DFT results

methylated amorphous SiO2 (a model of SiOCH), with 2.8 Si-CH3 and 1.4 OH per nm², carrying the product of Ru(chd)(CO)3 → Ru(chd)(CO)2* + CO, reaction Ru(chd)(CO)2* + H2 → Ru(chd)(CO)(H2)* + CO, 1.45 nm² cell, gas at 10 Pa; transition-state theory on r²SCAN+rVV10 (remark: not checked against measurements; an approximate top, which may be no true saddle; an unconfirmed saddle; one patch of a glass that a learned potential made; the slab may have a lower form; with estimated vibrations); log₁₀ of the net reaction rate per surface site (s⁻¹) at 150 °C, side reactions ignored: -14.8; log₁₀ of the net reaction rate per surface site (s⁻¹) at 250 °C, side reactions ignored: -11.5; log₁₀ of the net reaction rate per surface site (s⁻¹) at 350 °C, side reactions ignored: -9.2; log₁₀ of the net reaction rate per surface site (s⁻¹) at 450 °C, side reactions ignored: -7.6